crystal, symmetry, case, method, remark, result
clean Mo(110) surface, -, "surface Mo atom (bonded to 10 Mo, and to C of the adsorbate; level with the adsorbate-free surface's top heavy atom; one of 4 alike) beside reacted HfCp2Me2 (split into C11H13Hf (on Mo) and CH3 (on Mo)), coverage 0.89 per nm²", PBEsol ΔSCF on r2SCAN+rVV10 geometries, "its lab check passed, but had no case like this; other products may be lower", "E_B(Mo 3d5/2) (E_F = 0, calibrated to one experimental line) 227.73 eV; Mo 3d5/2 BE shift from the substrate signal -0.17 eV"
amorphous SiO2 with 4.1 OH per nm², -, "reaction O-H* + Ru(EtCp)(dmpd) → O-Ru(EtCp)* + Hdmpd (Ru(EtCp)(dmpd) = (2,4-dimethylpentadienyl)(ethylcyclopentadienyl)ruthenium) at a full inhibitor layer of acetic acid (bound by AcOH + OH* → C2H3O2* + H2O; 3.4 per nm²), less one molecule per cell,, 1.45 nm² cell, gas at 10 Pa", transition-state theory on rev-vdW-DF2//r2SCAN+rVV10, not checked against measurements; one patch of a glass that a learned potential made; the slab has a lower form; with estimated vibrations, "lg(r_net / s⁻¹) per site, competing pathways excluded, T = 150 °C -10.6; lg(r_net / s⁻¹) per site, competing pathways excluded, T = 250 °C -8.8; lg(r_net / s⁻¹) per site, competing pathways excluded, T = 350 °C -7.6"
"Ca:HfO2, monoclinic P21/c, with Ca on 3.12% of cation sites, compensating V_O on 1.56% and uncompensated V_O on 1.56% of O sites", -, "stress-free, one quasi-random Hf31CaO62 cell", r2SCAN+rVV10, not checked against measurements, computed energy gap (counting any defect levels) 2.05 eV
aqueous half-reaction [Co(H2PO4)(H2O)5]²⁺ + e⁻ ⇌ [Co(H2PO4)(H2O)5]⁺, -, "ligand, in any protonation state: phosphate", ωB97M-V/SMD//B3LYP-D4 with 12 explicit outer waters, the method's mean absolute error on like measurements is 0.19 V; a structure keeps a stray imaginary mode, E° vs SHE 1.79 V
tetragonal-phase (P4mm) BaTiO3(001) with SrO-terminated SrRuO3(001) top and bottom contacts shorted together, -, "17 cation planes thick, ending in TiO2, cubic perovskite SrRuO3 strained to fit the film, abrupt single-domain model, with Al in place of all the outermost cations at its top interface, polarized toward the top interface", LDA on r2SCAN+rVV10 geometries, not checked against measurements; sensitive to spin, electric field across the film thickness (negative when opposing the polarisation) -0.1 MV/cm
gas-phase reaction Hf(NEt2)(OMe)3 → HfH(OMe)3 + EtN=CHMe, -, -, CCSD(T)//PBE0-D3(BJ), not checked against measurements; the saddle lies below the separated products, "ΔH‡ (298 K), one step 164.4 kJ/mol"
"SiH3CH3* on the Si-terminated RhSi(011) surface (MnP structure type, axes b < a < c)", -, -, r2SCAN+rVV10//rev-vdW-DF2, the same calculation in rev-vdW-DF2 missed its lab check on binding energies, Gibbs free energy change on adsorption (harmonic) at 200 °C and 10 Pa 0.54 eV; Gibbs free energy change on adsorption (harmonic) at 300 °C and 10 Pa 0.77 eV; Gibbs free energy change on adsorption (harmonic) at 400 °C and 10 Pa 0.99 eV
hydroxylated alpha-phase Al2O3 (0001) with 15.3 × 10¹⁴ bridging OH groups per cm², -, "C atom (in C12H27HfO3; bonded to 3 H and C; one of 9 alike) of the adsorbed product of the step O-H* + Hf(OtBu)4 → O-Hf(OtBu)3* + tBuOH, coverage 0.73 per nm²", HSE06 ΔSCF on r2SCAN+rVV10 geometries, not checked against measurements; the product may have lower forms, core-level C 1s binding-energy shift (relative to C bonded to 3 H and C in gaseous Hf(OtBu)4) -1.35 eV
reaction Ru(dmbd)(CO)3* + O* → Ru(CH3C(CH)C(CH2)CH3)(CO)3* + OH* on Ru(0001), -, "dmbd: 2,3-dimethylbutadiene", RPBE//rev-vdW-DF2, a ligand is bound by another atom than usual, energy barrier measured from the isolated adsorbed reactants 1.68 eV
a-InGaO (In:Ga = 2:1), -, "Ga atom (bonded to 5 O; 3.15 Å from the defect) at an O vacancy (charge +2; the missing O was bonded to 3 In and 1 Ga; nearest metals In at 2.1 Å, Ga at 2.1 Å, In at 2.4 Å, In at 2.7 Å and Ga at 3.1 Å)", HSE06 on r2SCAN geometries, such values missed their lab check; a learned potential made the glass, NQCC C_Q for Ga-71 -23.4 MHz
dissociation of SiI2OC(CH3)(CHC(CH3)(O))* into acac* and SiI2* on Si-terminated PtSi(011) (b < a < c setting), -, acac: acetylacetonate, rev-vdW-DF2, a much lower path may exist, O-Si separation at the saddle point for the dissociating bond 2.00 angstrom; magnitude of the imaginary frequency at the transition state in the rigid-slab approximation 24 cm-1; net adsorbate charge at the transition state from Bader analysis -1.01 e; change in forward activation energy on including zero-point energy -0.07 eV
"Ge(OH)3-NH2 + HF2⁻ reaction in water (Ge–N cleavage, cluster model of an oxidized Ge nitride surface)", -, "3 further explicit waters, etchant at 1 mol/L, associative path", LC-ωPBE-D3(BJ)/SMD//B3LYP-D4, this method missed its lab check, "free energy of activation ΔG_act (25 °C, max. rise from reactants or any prior minimum) 32.6 kJ/mol; log₁₀(k_TST/s⁻¹) per bond (25 °C, [etchant] = 1 M) 7.1"
"aqueous reaction Si(NH2)F2-NHSiH3 + HF + H3O⁺ (Si–N cleavage, silicon nitride cluster model)", -, "3 further explicit waters, etchant at 1 mol/L, its parts already together, associative path", ωB97M-V/SMD//B3LYP-D4, this method missed its lab check, "Gibbs free energy of association of the separated reactants into the reactant complex at 25 °C 16.5 kJ/mol; free energy of TS1 (Si–O formation with H transfer) relative to the isolated reactants at 25 °C 22.2 kJ/mol; Gibbs free energy of the first intermediate (adduct) relative to the separated reactants at 25 °C -19.6 kJ/mol; Gibbs free energy of TS2 (3 H transfers) relative to the separated reactants at 25 °C -16.6 kJ/mol; ΔG(IM2) relative to isolated reactants (adduct, T = 25 °C) -22.7 kJ/mol; relative Gibbs energy of the third transition state (hydrogen transfer, 25 °C, separated reactants = 0) -18.1 kJ/mol"
electron-impact ion-pair formation from gas-phase WSF giving WF⁺ and S⁻, -, -, ωB97M-V//ωB97X-D3(BJ), not checked against measurements, thermochemical threshold at 0 K 11.43 eV
O2 as a molecular interstitial in an amorphous oxide with cation composition In:Zn = 1:5, -, -, HISS, "a learned potential made the glass; not checked against measurements, and a related check on crystals missed; the sites that gave a value needn't be typical", s.d. of the 0/-2 charge transition level (CTL) among sites beside voids 0.32 eV; s.d. of the 0/-1 charge transition level (CTL) among sites beside voids 0.37 eV
electron-impact dissociative attachment of CdCl2 gas forming CdCl and Cl⁻, -, -, r2SCAN-D4//ωB97X-D3(BJ), not checked against measurements, thermochemical threshold at 0 K 0.28 eV
gaseous TaHCl2⁺, -, "doublet, cation of: dichlorohydridotantalum", ωB97X-D3(BJ), -, internuclear separation R(Ta–H) 1.740 angstrom; center–ligand internuclear distance R(Ta–Cl) 2.192 angstrom; Cl–Ta–Cl angle 118 degrees; Cl–Ta–H angle 111 degrees
cluster of 5 In atoms on the bare monoclinic HfO2(-111) surface, -, "lowest form found, unreacted with the surface", r2SCAN+rVV10, "this method missed its lab check; a larger cell may hold a lower, longer shape; the flat form isn't level", energy released per atom when isolated adatoms aggregate into the cluster (positive if exothermic) 0.54 eV; detachment energy of one atom to an isolated adatom 0.89 eV; E_b/n relative to isolated gas-phase atoms (positive = bound) 2.08 eV; dissociation energy into adsorbed 3-atom and 2-atom clusters 1.05 eV
reaction Co(iPr-dad)2(g) + Al(C2H5)3(g) → CoAl(s) + 9 C2H4(g) + 4 HCN(g) + 7/2 H2(g), -, "iPr-dad: 1,4-diisopropyl-1,4-diazabutadiene", rev-vdW-DF2, "this method missed its lab check, putting depositions too far uphill", "reaction energy without zero-point or thermal corrections 12.39 eV; Gibbs reaction energy at 200 °C, all gases at 1 bar each 0.30 eV; Gibbs reaction energy at 300 °C, all gases at 1 bar each -1.87 eV; Gibbs reaction energy at 400 °C, all gases at 1 bar each -4.03 eV"
monoclinic ZnGaInO4, P2/m, "point defect Mn_Ga, Ga and Zn ordered in rows, charge +2, spin 1, about Cs symmetry, nucleus: O with 1 Mn at 1.82 Å and 3 In at 2.27 to 2.34 Å, 1.82 Å from the atom with the most spin", HSE06 hybrid DFT, -, "¹⁷O Fermi contact term -1.02 MHz; oxygen-17 anisotropic hyperfine constant b, defined by A∥ = a + 2b 4.85 MHz; ¹⁷O nuclear quadrupole coupling e²Qq/h -4.71 MHz; EFG asymmetry parameter η 0.02; Voronoi atomic spin population ρ 0.011 electrons; l = 1 component of the spin population in the atom's PAW sphere -0.002 electrons"
orthorhombic Ru3Y2Ge5, Ibam, "r2SCAN structure, axes c < a < b", r2SCAN + SOC + Boltzmann transport with a constant mean free path, not checked against measurements, three-axis average of the transverse orbital MR at a field-mean free path product of 100 T nm 6.7 %; three-axis average of the transverse orbital MR at a field-mean free path product of 1000 T nm 160 %; ordinary (orbital) longitudinal magnetoresistance averaged over three axes at a field–mean-free-path product of 100 T nm 2.7 %; ordinary (orbital) longitudinal magnetoresistance averaged over three axes at a field–mean-free-path product of 1000 T nm 27 %
"loss of one Br atom from adsorbed Ti(NH3)Br4 to the N/Ti-terminated TiN(100) surface, leaving Ti(NH3)Br3* and Br*", -, -, harmonic transition-state theory on optB88-vdW//rev-vdW-DF2, the same calculation in rev-vdW-DF2 missed its lab check on barriers; a lower minimum than the products' lies just after the saddle, "lg(k_rev/s⁻¹) at 300 °C, site-normalised, unit coverages 10.2"
wurtzite AlN(0001) film sandwiched between Nb-terminated NbN(111) electrodes under short-circuit conditions, -, "8 cation planes thick, rock-salt NbN strained to fit the film, abrupt single-domain model, planes counted from the interface that the polarization points away from", r2SCAN+rVV10, not checked against measurements; an electrode reconstructed, average cation charge from Bader analysis in cation layer 1 2.40 e; average cation charge from Bader analysis in cation layer 2 2.40 e; average cation charge from Bader analysis in cation layer 3 2.40 e; average cation charge from Bader analysis in cation layer 4 2.40 e; average cation charge from Bader analysis in cation layer 5 2.40 e; average cation charge from Bader analysis in cation layer 6 2.40 e
gas-phase dissociation BH2Me → BHMe + H, -, -, PBE0-D3(BJ)//ωB97X-D3(BJ), not checked against measurements, bond dissociation energy (BDE) at 0 K 4.25 eV
free pair of neutral carbon and bromine atoms, -, "lowest electronic state found, spin-unrestricted", scalar-relativistic r2SCAN, -, difference between the numbers of majority- and minority-spin electrons at 0.125 Å 3; difference between the numbers of majority- and minority-spin electrons at 0.15 Å 3; difference between the numbers of majority- and minority-spin electrons at 0.2 Å 3; difference between the numbers of majority- and minority-spin electrons at 0.25 Å 3; difference between the numbers of majority- and minority-spin electrons at 0.3 Å 3; difference between the numbers of majority- and minority-spin electrons at 0.35 Å 3
gas-phase dissociative electron attachment e⁻ + GeCl2(NHMe2) → GeCl2⁻ + HNMe2, -, -, ωB97M-V//ωB97X-D3(BJ), not checked against measurements, thermochemical threshold at 0 K -0.28 eV
gas-phase dissociative ionization e⁻ + Si(OH)2(OEt)2 → Si(OH)(OEt)2 + OH⁺ + 2 e⁻, -, -, r2SCAN-D4//ωB97X-D3(BJ), not checked against measurements, thermochemical threshold at 0 K 18.62 eV
clean 2×1 Ge(001) with all top-layer sites occupied by silicon, -, "reaction PH3(g) → PH2* + H* (dissociative adsorption) at the two atoms of one dimer (bare Si and bare Si), 2.56 nm² cell", HSE06-D3(BJ)//r2SCAN+rVV10, r2SCAN+rVV10 missed its lab check on barriers, ΔE‡ (from the adsorbed state) 0.72 eV; transition-state energy relative to the separated reactants -0.65 eV; reverse barrier 1.77 eV
pseudomorphic Ni/TaC(100) with a clean substrate surface, -, -, r2SCAN+rVV10, this method missed its lab check on wetting, "energy per atom to add ML 1, referenced to strain-free bulk metal (negative if wetting) 0.85 eV; differential formation energy per atom of monolayer 2 (reference: unstrained bulk metal) 0.02 eV; differential formation energy per atom of monolayer 3 (reference: unstrained bulk metal) 0.19 eV; excess surface energy of the monolayer-covered substrate over the bare substrate, bulk-metal reference 1.38 J/m²; E_b(1 ML) = (E_slab + N E_atom − E_ML/slab)/N 3.99 eV"
LuRh3C, Pm-3m, r2SCAN structure, HSE06 hybrid DFT, -, mean Fermi velocity v_F 5.84 ×10⁵ m/s
SiH3 adsorbed on Ni/Si-terminated NiSi(111) precovered with 0.6 iPr-dad per nm², -, "1.54 nm² cell, iPr-dad: 1,4-diisopropyl-1,4-diazabutadiene", rev-vdW-DF2, this method missed its lab check on clean surfaces; the clean surface's cell may differ in width, shift in adsorption energy vs. the clean surface (positive if weaker) -0.04 eV
Cl-terminated Si(001)-(2×1) except at the reaction site, -, "reaction SiH3CH3(g) → SiH2CH3* + H* (dissociative adsorption) at the two atoms of one dimer (bare Si and bare Si), 2.36 nm² cell", transition-state theory on HSE06-D3(BJ)//r2SCAN+rVV10, r2SCAN+rVV10 missed its lab check on barriers, "log10(rate/s⁻¹) per free site from the gas at 1 Torr, 800 °C 4.3; log10(rate/s⁻¹) per free site from the gas at 1 Torr, 1000 °C 4.0; common logarithm of the rate constant in s⁻¹ for the adsorbed reactant to cross the barrier at 400 °C 10.4; common logarithm of the rate constant in s⁻¹ for the adsorbed reactant to cross the barrier at 600 °C 10.9; common logarithm of the rate constant in s⁻¹ for the adsorbed reactant to cross the barrier at 800 °C 11.2; common logarithm of the rate constant in s⁻¹ for the adsorbed reactant to cross the barrier at 1000 °C 11.4"